Simulation summary

| Compound | Functional | Remark | Result |
|---|---|---|---|
| Pm-3m Ni3Ge(111) on Fm-3m PbSe(111) | r2SCAN+rVV10 | this method failed a lab check: work of separation | ideal work of separation 0.82 J/m² |
| Cu₃Au(111)/Ni₂B(101) stack | r2SCAN+rVV10 | - | ideal work of separation 3.35 J/m²; work of adhesion (capped at twice the metal surface energy) 3.26 J/m²; contact angle 0 °; equilibrium interface separation deq 1.76 Å |